KCdCl3 (Pm-3m) | GW (G0W0 from PBE) | calculated smallest direct gap: 4.498 eV
Sr4TiCr2O10 (Imm2) | PBE+U | volume: 12.6 Å³ per atom
SnGe13 (Cm), under biaxial strain of -2% in the (010) plane | PBE | lattice constant a: 17.58 Å | lattice constant b: 4.174 Å | lattice constant c: 9.890 Å | density: 5.243 g/cm³ | mean distance to the nearest neighbour: 2.474 Å | shortest distance from Sn to its first shell of neighbours: 2.604 Å
rock-salt TlI | PBEsol | lattice constant a: 6.870 Å | density: 6.785 g/cm³ | mean distance to the nearest neighbour: 3.435 Å [experiment: TlI (Cmcm): density 7.056 g/cm³]
ordered RuGe0.5Si0.5 (P21), 4.5 GPa | PBEsol | longest distance from Si to its first shell of neighbours: 2.973 Å | change in volume: -1.974 %
YGa2AlAs4 (Pm) | LDA | calculated smallest direct gap: 0.717 eV
SnWO5 (I4mm) | PBE (remark: doubtful: it includes the strain energy of another functional's geometry) | energy of formation: -1.66 eV per atom
AlBP2 (R3m) | PBEsol | lowest optical phonon at the zone centre (negative if imaginary): 128.9 cm⁻¹